Formula	Symmetry	Case	Method	Remark	Result
gamma-titanium monohydride	P4<sub>2</sub>/mmc, no. 131	under biaxial strain of -2.4% in the (001) plane	PBEsol	-	lowest optical phonon at the zone centre (negative if imaginary) 194.0 cm⁻¹
BaSi	Cmcm	-	PET-OMat-S (machine-learned potential)	-	lowest optical phonon at the zone centre (negative if imaginary) 72.41 cm⁻¹
Cr3ZrCN3	P3m1	-	PET-OMat-S (machine-learned potential)	-	lowest optical phonon at the zone centre (negative if imaginary) 125.5 cm⁻¹
GaBP<sub>2</sub>	P3m1, no. 156	under biaxial strain of -1.6% in the (0001) plane	PET-OMat-S (machine-learned potential)	-	lowest optical phonon at the zone centre (negative if imaginary) 103.0 cm⁻¹
PtInAl	F-43m	+3.6% biaxial strain in the (001) plane, other dimensions held	PBEsol	-	lowest optical phonon at the zone centre (negative if imaginary) 135.6 cm⁻¹
Hf<sub>2</sub>ZrNbO<sub>8</sub>	I-42m, no. 121	-	MACE-MPA-0 (machine-learned potential)	-	lowest optical phonon at the zone centre (negative if imaginary) 79.47 cm⁻¹
FeAg3	Pm-3m	-	PBE	not the ground state	lowest optical phonon at the zone centre (negative if imaginary) 100.7 cm⁻¹
CoMnCSe	Pmn21	-	MACE-MPA-0 (machine-learned potential)	-	lowest optical phonon at the zone centre (negative if imaginary) 84.50 cm⁻¹
HfGe<sub>2</sub>SiO<sub>8</sub>	Pmmm, no. 47	-	SevenNet-l3i5 (machine-learned potential)	-	lowest optical phonon at the zone centre (negative if imaginary) 83.17 cm⁻¹
AlZr	P-6m2, no. 187	-	PET-MAD-S 1.6 (machine-learned potential)	-	lowest optical phonon at the zone centre (negative if imaginary) 158.5 cm⁻¹
Ga2AlAs2Sb	Imm2	-2.25% uniaxial strain along [100], other dimensions held	r²SCAN	-	lowest optical phonon at the zone centre (negative if imaginary) 60.42 cm⁻¹
rock-salt hafnium nitride	-	under biaxial strain of +0.75% in the (001) plane	MACE-MPA-0 (machine-learned potential)	-	lowest optical phonon at the zone centre (negative if imaginary) 383.6 cm⁻¹
rock-salt silicon carbide	Fm-3m, no. 225	+2.4% strain applied along the [111] axis	GFN1-xTB (tight binding)	-	lowest optical phonon at the zone centre (negative if imaginary) 242.6 cm⁻¹
InAlGa2As2Bi2	Pm	-	LDA	-	lowest optical phonon at the zone centre (negative if imaginary) 30.87 cm⁻¹
MgGa<sub>2</sub>GeN<sub>4</sub>	I-4, no. 82	under biaxial strain of +0.75% in the (001) plane	PBEsol	-	lowest optical phonon at the zone centre (negative if imaginary) 200.2 cm⁻¹
InAl<sub>2</sub>GaO<sub>6</sub>	R3, no. 146	under biaxial strain of +2% in the (0001) plane	PBE	-	lowest optical phonon at the zone centre (negative if imaginary) 147.9 cm⁻¹; mean electronic relative permittivity 4.135; long-wavelength refractive index (mean over directions) 2.034; birefringence (extraordinary less ordinary index) -0.063